Computed values

compound; symmetry; theory; G_VRH [GPa]; VRH-averaged elastic modulus E [GPa]; Voigt-Reuss-Hill Poisson ratio ν_VRH; longitudinal sound speed in the polycrystalline material [km/s]; shear sound speed (polycrystalline) [km/s]; θ_D from elastic constants [K]
Ca2GaGe; Amm2; PET-OMAD-S (machine-learned potential); 31.55; 76.33; 0.210; 4.789; 2.903; 328.1